phosphophyllite (Zn2Fe(PO4)2·4H2O), (102) facet, O-terminated, with H beneath by r²SCAN+U → vertical relaxation of surface oxygen (negative towards the centre of the slab) -0.08 Å
InMoO4 (P21/c), (001) surface, ending in O over O and Mo by r²SCAN+U → vertical relaxation of surface oxygen (negative towards the centre of the slab) 0.06 Å
intermetallic Sc2RuAu (100) (No. 123), terminated by half a layer of RuAu, with 2 Sc beneath by r²SCAN → vertical relaxation of surface ruthenium (negative towards the centre of the slab) -0.42 Å, vertical relaxation of surface gold (negative towards the centre of the slab) -0.10 Å
zirconium telluride (ZrTe3) (No. 11), (10-1) facet, Te-terminated, with 2 Te beneath by r²SCAN+rVV10 → vertical relaxation of surface tellurium (negative towards the centre of the slab) -0.02 Å
dysprosium sulfide (Dy5S7) (No. 12), (101) facet, S-terminated, with S, S and Dy beneath by r²SCAN → vertical relaxation of surface sulfur (negative towards the centre of the slab) -0.26 Å
yttrium cobalt silicide (Y2Co3Si5) (No. 15), (010) facet, Si-terminated, with Si and Y2Co2 beneath by r²SCAN → vertical relaxation of surface silicon (negative towards the centre of the slab) -0.54 Å
potassium cobalt fluoride (K3Co2F7) (No. 5), (311) facet, KF-terminated, with Co and 2 F beneath by r²SCAN+U → vertical relaxation of surface potassium (negative towards the centre of the slab) -0.08 Å, vertical relaxation of surface fluorine (negative towards the centre of the slab) -0.19 Å
Cs2Fe(SO4)2·6H2O (P21/c), (10-2) surface, ending in half a plane of H over half a plane of H and H by r²SCAN+U → vertical relaxation of surface hydrogen (negative towards the centre of the slab) -1.06 Å
strontium silver gold oxide (Sr2AgAuO4) (No. 12), (110) facet, terminated by half a layer of SrAg, with O beneath by r²SCAN → vertical relaxation of surface silver (negative towards the centre of the slab) -0.82 Å, vertical relaxation of surface strontium (negative towards the centre of the slab) -0.32 Å
NaCl-type PaN (111), terminated by half a layer of N, with Pa beneath by r²SCAN → vertical relaxation of surface nitrogen (negative towards the centre of the slab) -0.53 Å
iridium niobium sulfide (IrNb3S8) (No. 15), (001) facet, S-terminated, with 2 S beneath by r²SCAN+rVV10 → vertical relaxation of surface sulfur (negative towards the centre of the slab) 0.01 Å
AgFe(SO4)2 (C2/m), (110) surface, ending in O over S and O by r²SCAN+U → vertical relaxation of surface oxygen (negative towards the centre of the slab) -0.08 Å